Computed values

## W deformed by −1% (glide) and +1% (normal)
VASP (PBE) with frozen cores results
unstable stacking fault energy: 2.08 J m-2
tetragonal shear constant C′: 156 GPa
Peierls-Nabarro (P-N) stress τPN: 1.14 GPa

## GaAs: GaAs with 2 N and 1 H added, and 2 As and 1 Ga removed, in charge state −2, structure 000ce6
Our DFT code (PBEsol) results
E − E_start: 0.95 eV

## PbO₂H₂ in P-3m1
r²SCAN+rVV10 results
density: 6.38 g cm⁻³
energy relative to competing phases: 81 meV/atom
experiment: PbO2H2 (phase not stated): density = 5.69 g/cm³

## layered perovskite TiLaNaO₄
HSE results
calculated band-gap energy: 4.2 eV

## CsAs4O6F in C2
HSE06+D3 results
calculated band-gap energy: 2.6 eV

## SnPa₃B in Pm-3m
r²SCAN+rVV10 results
average volume per atom: 23 Å³ per atom

## MnV in Pm-3m, face: (1 0 0)
r²SCAN+rVV10 results
weighted surface energy of the Wulff shape: 2.62 J m-2
relative area of the most exposed facet family in the Wulff construction: 50 %
flatness of the Wulff polyhedron: 1
particle elongation (Gibbs–Wulff construction): 1
Wulff shape sphericity Ψ: 0.96
nanoparticle formation energy (size 5 nm): 0.030 eV per atom

## BiCs₂F₅ in Cmcm
r²SCAN results
E_f: -2.8 eV per atom

## Cs₃AcAs₂O₇ in P3m1
r²SCAN results
STH binding energy: 1.05 eV
self-trapped hole level depth: 2.41 eV

## (10-11) Ni₂Th surface in P6/mmm, without spin polarization
r²SCAN+rVV10 results
WF: 3.4 eV

## Al₅Sr₄ in P-3m1
r²SCAN results
average volume per atom: 29 Å³ per atom

## In4Si3O8 in C2
r²SCAN results
average volume per atom: 17 Å³ per atom

## Ru₂Ta₇Lu in P4/mmm, without spin polarization
r²SCAN results
E_f: -0.3 eV per atom

## (1 1 4) Cu₄Dy₃Ge₄ surface in Immm
r²SCAN results
WF: 4.0 eV

## PaLiO₃ in R-3m
r²SCAN+rVV10 results
density: 7.72 g cm⁻³
energy relative to competing phases: 25 meV/atom
E_coh: 6.83 eV per atom

## (0 1 0) BiO₄N surface in Pcca
r²SCAN+rVV10 results
ionisation potential from a semi-local functional: 8.67 eV
χ (semilocal DFT): 5.60 eV

## Ta₆HfMg₂O₁₁ in P-3m1
r²SCAN results
density: 10.23 g cm⁻³
energy relative to competing phases: 96 meV/atom
E_coh: 7.07 eV per atom

## LaTeCl in P4/nmm
r²SCAN results
E_f: -2.3 eV per atom

## MoS₂:Nb (N_Nb = 10^19 cm⁻³, T_growth = 1100 °C, anion share = 0.6)
Our DFT code (r²SCAN) results
log10 of the p-type carrier density in 1/cm³: 18.46
acceptor energy level: 0.0980 eV
log10 of the solid solubility limit in atoms/cm³: 20.75
μ − μ_sat: -0.997 eV

## CdSrF₄ in P4/mmm
r²SCAN results
magnetization M: 0.0 μ_B/atom

## ullmannite-type PdSbS in P2₁3
r²SCAN+rVV10 results
magnetization M: 0.0 μ_B/atom

## BaCdOSe in P63mc
r²SCAN+rVV10 results
density: 5.73 g cm⁻³
energy relative to competing phases: -36 meV/atom
E_coh: 4.17 eV per atom

## ScPS₄ in P-1
r²SCAN+rVV10 results
E_f: -1.1 eV per atom

## (1 0 3) InPd₄Sb₃ surface in Imm2
r²SCAN+rVV10 results
surface formation energy: 1.2 J m-2

## ZnF2 in P-3m1
r²SCAN+rVV10 results
E_f: -2.5 eV per atom
experiment: ZnF2 (P42/mnm): formation enthalpy = -764 kJ/mol (298 K)

## 4H-SiC, doped with 10^17.2 cm⁻³ Al, grown at 1300 °C with anion share 1 and 10^−1 bar of hydrogen
VASP (PBEsol with hybrid band edges) results
remark: hydrogen from H2 or its compound with the anion, whichever gives it the lower chemical potential
log10 of the p-type carrier density in 1/cm³: 15.38
common logarithm of the compensating charge per cubic centimetre: 12.66
μ − μ_sat: -0.934 eV

## HgGeO₃ in R-3
r²SCAN+rVV10 results
density: 9.05 g cm⁻³
E_coh: 3.93 eV per atom

## Cu₃Br₂Cl in C2/m
r²SCAN+rVV10 results
magnetization M: 0.0 μ_B/atom

## CsSb₄O₆I in P6/mmm
HSE06+D3 results
calculated band-gap energy: 3.2 eV

## PbAuNp in F-43m
GGA-PBE results
calculated band-gap energy: 0.0 eV

## PdGdSb in P6₃mc
r²SCAN results
remark: the magnetic order is undecided
maximum on-site magnetic moment: 7.07 μB
μ_0M_s: 0.00 T
absolute spin polarisation at the Fermi level: 0.0 %
magnetic energy difference ΔE = E_other − EFM (lowest-energy other order): -3 meV per magnetic atom

## (0 0 1) PbOF surface in P-4m2
r²SCAN results
surface formation energy: 0.1 J m-2